First-principles data

Zr3InCN (space group P-3m1), neutral Zr-on-In antisite, 36-atom cell
functional: r²SCAN+D3(BJ)-ATM
D(E) averaged from about 0.4 eV below to about 0.4 eV above EF: 0.410 states/eV per atom

LaSe2 (space group P21/c), (001) surface, 8.4 Å film
functional: LDA
ionization potential: 5.31 eV

HgBiAs (space group No. 156), Bi_{As}[0] defect, supercell of 27 atoms
functional: PBEsol
D(E) averaged from about 0.4 eV below to about 0.4 eV above EF: 0.348 states/eV per atom

Ag2HgGeS2Te2(110) (space group No. 42), film 12.0 angstroms in thickness
functional: PBEsol
EA: 4.33 eV

PtB, (100) slab, thickness ≈ 8 Å
functional: HSE06
theoretical energy band gap: 0.00 eV

Ca3STe2 (space group No. 194)
functional: PBEsol
K0: 45 GPa

Hf3TaRu4 (space group No. 123), Sc_{Hf} defect (site 2 of 2), 1 of 12 replaced
functional: r2SCAN
D(E) averaged from about 0.4 eV below to about 0.4 eV above EF: 0.497 states/eV per atom

Ce2N2Se(11-20) (space group No. 164), film 3.9 angstroms in thickness
functional: TASK
ionization potential: 4.38 eV

CuAlSe2 (space group P42/m), (101) surface, 8.3 Å film
functional: HSE12
theoretical smallest valence-to-conduction band gap at the same k-point: 3.460 eV
lab value: bulk CuAlSe2 (chalcopyrite, I-42d): band gap = 2.7 eV (298 K)

ordered Hf0.5Zr1.5N (space group No. 38), C_{N} defect (next to 1 Hf and 5 Zr), 1 of 8 replaced
functional: MACE-MPA-0 (machine-learned potential)
ΔE_sub: 1.91 eV

WC-type ZrTe
functional: r2SCAN
D(E) averaged from about 0.4 eV below to about 0.4 eV above EF: 0.233 states/eV per atom
GH: 59.34 GPa
isotropic Young's modulus in the Voigt–Reuss–Hill (VRH) scheme: 148.6 GPa
elastic modulus C11: 138.1 GPa
elastic modulus C12: 61.68 GPa
elastic modulus C13: 80.41 GPa

scrutinyite-type SnO2, Ca_{Sn} defect, 1 of 8 replaced
functional: r²SCAN+rVV10
ΔE_sub: 2.15 eV

V3W3Cr2 (space group Immm), (010) surface, 4.3 Å film
functional: r2SCAN
workfunction: 4.72 eV

LaAgCuGe2(100) (space group No. 119), film 4.3 angstroms in thickness
functional: LDA
remark: doubtful: it includes the strain energy of another functional's geometry
specific surface energy: 1.36 J/m2

KGaPo2 (space group I4/mcm), (101) surface, 11.0 Å film
functional: r²SCAN+D3(BJ)-ATM
ionization potential: 4.66 eV

Ti2C(100) (space group No. 62), film 19.8 angstroms in thickness
functional: r2SCAN
specific surface energy: 2.81 J/m2

V5Se4 (space group No. 87), Y_{V} defect (12-fold site), 1 of 15 replaced
functional: PBEsol
D(E) averaged from about 0.4 eV below to about 0.4 eV above EF: 0.757 states/eV per atom

Sb2Te5, Sb_{Te}[0] defect (4-fold site) in a sheet, supercell of 35 atoms
functional: PBEsol
remark: doubtful
net spin magnetic moment per cell: 0.956 Bohr magnetons

MgTi4InC2 (space group No. 187)
functional: BEEF-vdW
D(E) averaged from about 0.4 eV below to about 0.4 eV above EF: 0.622 states/eV per atom

Ta5NbRh2 (space group P-4m2), neutral Rh vacancy, 32-atom cell
functional: r²SCAN+D3(BJ)
D(E) averaged from about 0.4 eV below to about 0.4 eV above EF: 0.727 states/eV per atom

ZrGe2N4 (space group No. 160), Sn_{Ge} defect (3-fold site), 1 of 8 replaced
functional: r2SCAN
ΔE_sub: 0.15 eV

VNi5(110) (space group No. 12), film 9.4 angstroms in thickness
functional: r2SCAN
specific surface energy: 2.84 J/m2

BaAgF6(11-20) (space group No. 166), film 3.8 angstroms in thickness
functional: BLYP
theoretical energy band gap: 0.00 eV

Zr3TiVN5 (space group Imm2)
functional: r2SCAN
remark: not the ground state
ΔHf: -1.76 eV atom⁻¹